DFT results

LaSc5Sb6 in #12 was studied in r²SCAN+rVV10, where its interband imaginary permittivity ε″ at 0.5 eV equals 3.5, its interband imaginary permittivity ε″ at 0.75 eV equals 3.5, its interband imaginary permittivity ε″ at 1 eV equals 16, its interband imaginary permittivity ε″ at 1.25 eV equals 17, its interband imaginary permittivity ε″ at 1.5 eV equals 16 and its interband imaginary permittivity ε″ at 2 eV equals 15.
Within r²SCAN, V12Ge3Si in #47 is found to have a magnetic moment per atom of 0.15 μB/atom.
Within r²SCAN, AgMgF6 in #2 is found to have a ΔE_hull of 32 meV atom⁻¹, an E_coh per atom of 3.23 eV/atom and a density ρ of 4.12 g/cc.
Within r²SCAN, AcTcPO in P4/nmm is found to have a mean Bader effective charge QB of Ac of 2.13 e, a mean Bader effective charge QB of Tc of 0.19 e, a mean Bader effective charge QB of P of -0.88 e and a mean Bader effective charge QB of O of -1.44 e.
C7H5BrO3 in #2 was studied in HSE, where its theoretical minimum direct band gap equals 3.64 eV and its theoretical Eg^SOC equals 3.61 eV.
Within HSE, CaBi2F12 in #2 is found to have a theoretical minimum direct band gap of 4.99 eV, a theoretical Eg^SOC of 5.03 eV and a theoretical direct band gap with SOC of 5.03 eV.
Within r²SCAN, La3Pt8Sn3 in C2/m is found to have a density of electronic states at εF of 0.40 per eV per atom.
Ca5GeSi2 in I4/mcm was studied in r²SCAN, where its density of electronic states at εF equals 0.23 per eV per atom.
Sc3CoAl in #12 was studied in r²SCAN, where its ωp equals 1.90 eV, its rms Fermi velocity ⟨v_F²⟩^(1/2) equals 1.86 ×10⁵ m/s, its product of resistivity and mean free path equals 27.2 ×10⁻¹⁶ Ω m², its minimum plasma energy ħω_p equals 1.19 eV, its maximum Drude plasma frequency equals 2.57 eV and its ρλ product along the best axis equals 15.5 ×10⁻¹⁶ Ω m².
Within r²SCAN+rVV10, KBr2Cl6 in C2/c is found to have a Br 4p projected DOS at the Fermi level (states/eV per Br atom) of 0.76 and a Cl 3p projected DOS at the Fermi level (states/eV per Cl atom) of 0.42.
cubic CsMgPO4·6H2O was studied in r²SCAN, where its heat of formation equals -1.53 eV/atom.
Within r²SCAN, ThCr2Si2-type SrPd2Sb2 in #139 is found to have an unscreened Drude plasma frequency ħω_p of 5.15 eV, a smallest principal Drude plasma energy ħω_p of 4.60 eV, a first (lowest) plasmon energy of 11.81 eV, a plasmonic FOM (−Re ε/Im ε) at 633 nm of 0.05, an absorptance averaged over the solar spectrum in the opaque limit of 48 % and a visible light transmittance of a 10 nm film of 41 %.
CuS3O9 in #9 was studied in r²SCAN, where its density-of-states mass of conduction electrons equals 21 m0, its effective conduction band density of states (300 K) equals 2.3e+21 cm⁻³, its energy distance to the next-lowest conduction band with the same spin orientation equals 0.00 eV, its valence-band density-of-states effective mass equals 14 m0, its effective DOS Nv (T = 300 K) equals 1.3e+21 cm⁻³ and its valence-band separation Ev1 − Ev2 within the VBM spin channel equals 0.16 eV.
Within r²SCAN, Eu7Au3 in #186 is found to have a Fermi-level DOS including spin-orbit effects of 1.14 per eV per atom.
Within r²SCAN, CaLaPtGe2 in C2/m is found to have an absolute value of eQV_zz/h at the lanthanum nucleus of 35.3 MHz and a highest ν_NQR(La) of 7.47 MHz.
Within r²SCAN, Sr4Au7Sn9 in #115 is found to have a distance between the nearest gold and tin atoms of 2.66 angstrom, a closest Sn–Sn contact distance of 2.89 angstrom, a distance between the nearest strontium and gold atoms of 3.58 angstrom and a distance between the nearest strontium and tin atoms of 3.58 angstrom.